DFT results

MgCdO2 (R3m) / DFT (LDA) (remark: doubtful: it includes the strain energy of another functional's geometry) / heat of formation -2.0 eV/atom
Mo2TiSi3 (Amm2, no. 38), -1.5% axial strain in the [010] direction / DFT (r2SCAN) / density of states within about 0.2 eV of the Fermi energy 0.134 states/eV per atom / strain energy per atom 3.188 meV atom⁻¹ / tension-positive uniaxial stress -4.910 GPa
KBaBi (F-43m, no. 216) / DFT (r2SCAN) / V/N 49 Å^3/atom
ordered Hf0.5Zr0.5STe (Cm, no. 8), (100) plane strained biaxially by +1% / rVV10 / V/N 28 Å^3/atom
Ta3Rh5 (Cmmm, no. 65), (001) plane strained biaxially by -1.6% / DFT (PBEsol) / density of states within about 0.2 eV of the Fermi energy 0.832 states/eV per atom / strain energy per atom 7.201 meV atom⁻¹ / average of the two in-plane principal stresses (tension taken as positive) -4.955 GPa
ScGaZnO4 (R3m, no. 160), (0001) plane strained biaxially by -0.75% / DFT (PBEsol) (remark: without LO-TO splitting) / highest optical phonon frequency at Γ 648 cm^-1
NiSnF6 (R-3, no. 148), -2% axial strain in the [0001] direction / hybrid DFT (HSE06) / calculated VBM–CBM gap 5.4 eV
ordered Ba0.5Sr0.5O2 (Cmmm, no. 65), (100) plane strained biaxially by +1% / r2SCAN+D4 / frequency of the lowest Γ-point optical mode (negative values denote imaginary frequencies) -86.20 cm^-1 / one-third of the trace of the high-frequency dielectric tensor 3.223 / long-wavelength index of refraction (isotropic average) 1.795
Pt3Ni2Au (P4/mmm, no. 123) / hybrid DFT (HSE06) (remark: doubtful) / heat of formation -0.2 eV/atom
TaNbMoRh (P4mm, no. 99) / DFT (PBEsol) / second-order elastic constant C13 171.7 GPa / second-order elastic constant C33 372.5 GPa / second-order elastic constant C44 78.80 GPa / intraband plasma frequency ωp (isotropic average) 5.087 eV / intraband plasma frequency ωp (E ∥ ab) 5.072 eV / ωp ∥ c 5.118 eV
Ca2AlSi3 (Imm2, no. 44) / BEEF-vdW / density of states within about 0.2 eV of the Fermi energy 0.313 states/eV per atom
Hg2PbSSe2 (P3m1, no. 156) / hybrid DFT (HSE06) / calculated lowest direct band-gap energy E_dir 0.682 eV / hole conductivity effective mass (directional harmonic mean) 0.247 m_0
Ba2CaTe3 (P-3m1, no. 164) / DFT (PBEsol) / effective mass of electrons 0.35 m_0
Ba2SrCa3As6 (R32) / optB88-vdW / bulk modulus 42 GPa
Nd3BaN (Pm-3m, no. 221) / hybrid DFT (HSE06) / density of states within about 0.2 eV of the Fermi energy 0.722 states/eV per atom / spin polarization near EF 4.25 % / maximum atom-resolved spin moment 3.061 Bohr magnetons
Y3InS (Pm-3m) / hybrid DFT (HSE06) (remark: doubtful: it includes the strain energy of another functional's geometry) / heat of formation -1.1 eV/atom
HfRuC (P-62m, no. 189) / WC / calculated VBM–CBM gap 0.0 eV
MgZn2Cl6 (C2/m, no. 12) / rVV10 / effective mass of electrons 0.40 m_0
SrAlGaB2O7 (R3, no. 146), (0001) plane strained biaxially by +3% / r2SCAN0 / calculated VBM–CBM gap 7.1 eV
Ag3B (P6322) / PET-OMAD-S (machine-learned potential) (remark: doubtful: it relaxed to a cell whose proportions differ from the given one's by over 8%) / heat of formation 0.5 eV/atom
Be2Zn3Se5 (R3m, no. 160) / DFT (PBEsol) / frequency of the lowest Γ-point optical mode (negative values denote imaginary frequencies) 41.53 cm^-1 / one-third of the trace of the high-frequency dielectric tensor 6.769 / long-wavelength index of refraction (isotropic average) 2.602 / birefringence n∥ − n⊥ relative to the optic axis 0.031
TiRhPtAl (I-4m2, no. 119) / DFT (PBEsol) (remark: doubtful: the average over energy may be far from the value at the Fermi level itself, and can even change the other way) / density of states within about 0.2 eV of the Fermi energy 0.476 states/eV per atom
HfMoZrCN2 (Cmcm) / hybrid DFT (HSE06) / calculated VBM–CBM gap 0.0 eV
Mg2CdZn3S6 (P3m1, no. 156) / DFT (PBEsol) (remark: doubtful) / hole conductivity effective mass (directional harmonic mean) 0.633 m_0